Calculated properties

At the DFT-r2SCAN level, an H atom (neighbours Ga at 1.58 Å (which has 3 O), In at 2.43 Å (4 O); nearest O at 2.61 and 2.83 Å) at an O vacancy holding one H (charge +1; as H on metal; the missing O was bonded to 1 In, 1 Ga and 1 Zn; nearest metals Ga at 1.8 Å, Zn at 2.1 Å, In at 2.4 Å, Zn at 3.0 Å and Ga at 3.5 Å) in InGaZnO₄ in the amorphous state (remark: such values missed their lab check, which had only other elements; a learned potential made the glass; includes a lasting rearrangement of the glass) shows a ²H NMR quadrupolar coupling parameter C_Q of 0.069 MHz and an asymmetry η_Q of the quadrupole coupling tensor of 0.10.